First-principles data

Calculations on a free pair of neutral chlorine and tantalum atoms (spin-polarized (unrestricted), lowest state found) with scalar-relativistic PBE0 (remark: unlike r2SCAN's) yield a net number of unpaired spins (1.8 Å apart) of 2 and a net number of unpaired spins (2 Å apart) of 2. Calculations on an H atom (of a hydroxyl; nearest O at 1.004 and 1.56 Å; its O has In at 2.19 Å (which has 5 O), In at 2.24 Å (7 O), In at 2.28 Å (6 O)) at interstitial H (charge -1; as a hydroxyl; nearest metals In at 2.4 Å, In at 2.5 Å, In at 2.6 Å, In at 2.8 Å and In at 3.1 Å) in amorphous In2O3 with r²SCAN (remark: such values missed their lab check, which had only other elements; a learned potential made the glass; the structure isn't a minimum in HSE06; metals trap two of the electrons, and in HSE06 such forms are almost never as stable as charge +1; includes a lasting rearrangement of the glass) yield a quadrupole coupling C_Q of ²H of 0.183 MHz and a field-gradient asymmetry η of 0.10. Calculations on polar orthorhombic (Pca21) Hf0.5Zr0.5O2 with Er on 6.25% of the cation sites and compensating vacancies on 1.56% of the O sites ((001) film at 0% biaxial strain, one quasi-random Hf15Zr15Er2O63 cell, single domain, axis 1 the long one and 3 along the polarization as counted from fluorite) with DFT-LDA (remark: not checked against measurements) yield an elastic constant C11 of 396 GPa, an elastic constant C22 of 391 GPa, an elastic constant C33 of 381 GPa, an elastic constant C23 of 135 GPa, an elastic constant C13 of 133 GPa and an elastic constant C12 of 167 GPa. With RPA@PBEsol//r2SCAN+rVV10, we obtain for EtSH adsorbed on α-cristobalite SiO2(101) with 4.9 single silanols per nm² (associative (non-dissociative) adsorption at 0.61 nm⁻²) (remark: the same calculation in CCSD(T)-corrected RPA+rSE missed its lab check) an adsorption energy (negative if bound) of -0.47 eV. With r2SCAN-D4//PBE0-D3(BJ), we obtain for the gas-phase reaction AlCl2(NEt2) → AlCl2 + NEt2 (remark: not checked against measurements) a bond dissociation enthalpy at 298 K of 353.5 kJ/mol. With GGA-PBEsol, we obtain for Ru at the Σ3 (112)[1-10] symmetric tilt grain boundary in bcc Mo (one solute atom per 0.73 nm²) (remark: the same calculation in r2SCAN missed its lab check) a segregation energy from a substitutional site in bulk Mo (negative if bound) (most stable site) of -0.42 eV. With PBE0-D3(BJ)//ωB97X-D3(BJ), we obtain for the electron-induced dipolar dissociation of gaseous TaO2(OH) into O⁻ and TaO(OH)⁺ (remark: not checked against measurements) a thermochemical threshold energy at 0 K of 12.70 eV. Calculations on one Sc atom on a substrate-free GaS single layer with an isolated S vacancy in the uppermost S plane (at the site where it settles coming from above) with r2SCAN+rVV10 yield a Bader charge of Sc of 1.41 e, a Hirshfeld moment of Sc of 0.57 μB, a net spin moment of 1 μB, a shortest Sc-S distance of 2.60 Å and a shortest Sc-Ga distance of 2.64 Å.